Computed values

Within rev-vdW-DF2, the reaction (CH3)2NNH2* → N(CH3)2* + NH2* on Ru(0001) precovered with 1.3 dmpd per nm² (1.59 nm² cell, dmpd: 2,4-dimethylpentadienyl) (remark: this method missed its lab check on clean surfaces' barriers; the clean surface's cell may differ in width) is found to have a transition-state energy relative to that on the clean surface, both referenced to the gas phase of 0.40 eV.